a-GaZnO (Ga:Zn = 5:1), O atom (bonded to 2 Ga and 1 Zn; 2.76 Å from the defect) at an O vacancy with one H 2.0 Å away (charge -1; as H on metal; the missing O was bonded to 3 Ga; the metals nearest to the vacant site are Ga at 1.2 Å, Ga at 1.5 Å, Ga at 2.9 Å, Ga at 3.3 Å and Ga at 3.5 Å) | r2SCAN meta-GGA (remark: such values missed their lab check; a learned potential made the glass; metals trap two of the electrons; includes a lasting rearrangement of the glass) | ¹⁷O quadrupole coupling constant (C_Q) -5.61 MHz | electric field gradient asymmetry parameter 0.53
aqueous conversion of [FeI2(H2O)4]⁺ (octahedral, sextet) to [FeI2(H2O)3]⁺ (trigonal bipyramidal, sextet), reaction balanced with liquid water | ωB97M-V/SMD//B3LYP-D4 with no outer waters (remark: not checked against measurements) | standard ΔG at 25 °C 17.9 kJ mol⁻¹
a-InGaO (In:Ga = 1:1), Ga atom (with a share of the trapped electrons; neighbours O at 1.89, 1.89, 2.02 and 2.16 Å; nearest metal In at 2.72 Å; 1.71 Å from the defect) at an O vacancy holding one H (charge -1; as H on metal; the missing O was bonded to 1 In and 3 Ga; nearest metals In at 1.5 Å, Ga at 1.7 Å, Ga at 2.1 Å, Ga at 2.7 Å and Ga at 3.0 Å) | LAK on r2SCAN geometries (remark: such values missed their lab check; a learned potential made the glass; metals trap two of the electrons, and in HSE06 such forms are almost never as stable as charge +1; includes a lasting rearrangement of the glass) | quadrupole interaction constant C_Q of the ⁷¹Ga nucleus -18.0 MHz | electric field gradient asymmetry parameter 0.80
AlN(10-10) with all Al on-top sites singly occupied by NH2 and all N on-top sites by H, band of the Al-N stretch of NH2 bonded to Al and Hf (2 modes per cell) at the reacting site after the step N-H* + N-Hf(NH2)3* → (N)2Hf(NH2)2* + NH3 (earlier: HfCl4 binds at N-H and loses Cl as HCl, then NH3 replaces the grafted group's Cl with NH2, releasing HCl (three times)), in-plane cell area of 0.9 nm² | rev-vdW-DF2 (remark: not checked against measurements; the product may have lower forms) | IR intensity per cell with the field normal to the surface 4.8 km/mol
Al2Te3 bilayer of the α-In2Se3 type, fourfold faces on the outside, going from AbBcA BaCcB to AbBcA CbAaC stacking by sliding, stacking listed bottom to top, anions in uppercase | rev-vdW-DF2 (remark: the same calculation in r2SCAN+rVV10 missed its lab check; sensitive to the choice of valence shells) | shear domain wall width (Frenkel-Kontorova model) 3.80 nm
Ni_Mo defect 2.5 Å below the Mo(111) surface | r2SCAN+rVV10 on rescaled rev-vdW-DF2 geometries (remark: the same calculation in rev-vdW-DF2 missed its lab check on pure metals) | energy change on replacing one Mo with Ni (solid Mo and ferromagnetic solid Ni reservoirs) 1.12 eV | segregation energy E_seg with respect to the same type of site at a depth of 5.2 Å (negative if this site is favoured) -0.08 eV
2-atom Fe cluster on the β-Si3N4(10-10) surface with NH2 and NH groups at 4.5 and 4.5 per nm², respectively, putative global minimum, unreacted with the surface | rev-vdW-DF2 (remark: the same calculation in r2SCAN+rVV10 missed its lab check; may include a change of the surface itself; rests on an intact structure that is metastable against reacting with the surface; the flat form isn't level) | energy gain per atom on clustering of isolated adatoms (positive if clustering is favorable) 0.97 eV | detachment energy of one atom to an isolated adatom 1.93 eV
Pca2₁ HfO2 with Y on 12.5% and Mo on 6.25% of the cation sites, zero external stress, one Hf26Y4Mo2O64 SQS supercell, one domain, index 1 for the long axis and 3 for the polar axis, pointing along P relative to fluorite | HSE06 hybrid DFT (remark: not checked against measurements) | d33 -2.6 pm/V | d31 -9.1 pm/V | d32 -1.2 pm/V | d15 -6.9 pm/V | d24 5.5 pm/V | effective d33,f of a film clamped by its substrate, along c -4.65 pm/V
MeCp-precovered Rh(111) (1.9 ligands/nm²) with adsorbed CH3CH2OH, in-plane cell area 1.57 nm² | RPBE//rev-vdW-DF2 (remark: the same calculation in rev-vdW-DF2 missed its lab check on clean surfaces; the clean surface's cell may differ in width; it binds differently on the clean surface) | ΔΔE_ads vs. clean surface (positive = weaker binding) 0.25 eV
m-ZrO2, technetium substituting for zirconium (Tc_Zr), μ_tot(q = -1) = 2 μB, μ_tot(q = -2) = 1 μB | HSE06 hybrid DFT (remark: the spin is unsure; such energies were too low in their lab check) | vertical photoionization energy for electron emission from charge state -2 1.36 eV
Zr2Al2O7 glass, reaction Zr-O + HBr → Zr-Br + H-O of one molecule with one Zr-O bond, at one typical 2.19 Å bond of the attacked ZrO7 unit, leaving-group O attached to 1 Al and 3 Zr, its other bonds at 101°, 105° and 114° to this one | r2SCAN on r2SCAN+rVV10 geometries (remark: the same calculation in r2SCAN+rVV10 missed its lab check on reaction energies; a learned potential made the glass; other bonds change too; the search is unsure in glasses with a metal; the attacked bond doesn't fully break) | energy of the product minus that of the free molecule plus the empty glass 3.81 eV
ZB GaAs, selenium–vacancy complex (Se_As–v_Ga), charge 0, spin 1, about Cs symmetry, nucleus: Se with 3 Ga at 2.47 to 2.48 Å, part of the defect, 3.89 Å from the atom with the most spin | DD-PBE0 on HSE06 geometries (remark: the ground state is unsure) | Voronoi spin population of the atom 0.019 electrons
BN (F-43m), Mo on B's site, charge +1, 2 unpaired electrons | HSE06 (partly with r2SCAN force constants) + T-matrix (remark: not checked against measurements; the defect's scattering is probably a little low; a charged defect's resonance can depend on the cell's size; leaves out scattering by the defect's spin or reorientation; from a small supercell, whose images affect the defect strongly) | first (lowest) phonon-scattering resonance frequency, from phase shifts, whether sharp or broad 4.5 THz
decomposition Al(CH3)Cl* → AlCl* + CH3* on θ-CuAl2(101) with Al/Cu termination | rev-vdW-DF2 (remark: this method puts whole depositions too far uphill) | reaction energy with each species adsorbed separately 0.10 eV
In-Ga-Zn oxide (amorphous, 1:4:1 metal atomic ratio), Ga atom (bonded to 5 O; 3.80 Å from the defect) at an O vacancy (charge 0; the missing O was bonded to 1 In and 3 Ga; nearest metals Ga at 1.5 Å, Ga at 2.0 Å, Ga at 2.4 Å, In at 2.5 Å and Ga at 3.2 Å) | HSE06 on r2SCAN geometries (remark: such values missed their lab check; a learned potential made the glass) | quadrupole interaction constant C_Q of the ⁷¹Ga nucleus 29.1 MHz
gaseous Se(OH), name: hydroxoselenium | binary-encounter-Bethe (BEB) theory on G0W0 levels//ωB97X-D3(BJ) (remark: not checked against measurements) | 10 eV total electron ionisation (EI) cross-section 0.123 Å² | 12 eV total electron ionisation (EI) cross-section 0.658 Å² | 15 eV total electron ionisation (EI) cross-section 1.47 Å² | 20 eV total electron ionisation (EI) cross-section 2.83 Å² | 30 eV total electron ionisation (EI) cross-section 4.65 Å² | 50 eV total electron ionisation (EI) cross-section 6.03 Å²